First-principles data

Compound, Space group, Case, Theory, Remark, Result
Ca₃In₄Ge₂, No. 157, "Al_In (12-fold site), substitution level 1/12", r²SCAN, -, substitution energy 0.2 eV
Hf₂Ru, No. 123, -, optPBE-vdW, -, DOS within ~0.2 eV of E_F 0.720 states/eV per atom
ScAgP₂Se₆, -, "S_Se in a sheet, substitution level 1/18", HSE, -, EA 3.7 eV
Pt3NiCuAl7, Amm2, "neutral Ni-on-Pt antisite (next to 7 Al and 1 Ni), 24-atom cell", HSE03, -, DOS within ~0.4 eV of E_F 0.310 states/eV per atom
IrCuAl₂, No. 225, "Ir_Cu⁰, 32-atom simulation cell, with respect to the elemental phases", optB88-vdW, doubtful: it includes the strain energy of another functional's geometry, formation energy E_f -1.6 eV
KLa₂TaO₆, No. 12, -, DD-RSH-CAM, -, calculated largest energy gap near the Fermi level 6.909 eV; calculated energy of the lowest unoccupied state relative to the highest occupied state 6.909 eV
TaRhAl₂, No. 123, "(110) face, film 12.4 angstroms in thickness", r²SCAN, -, surface energy σ 2.2 J/m²
WCo2Al, P4/mmm, "(110) surface, 3.8 Å film", r²SCAN, -, mean NN distance 2.444 Å; slab thickness between the outermost nuclei 2.219 Å; shortest interatomic distance d_min 2.436 Å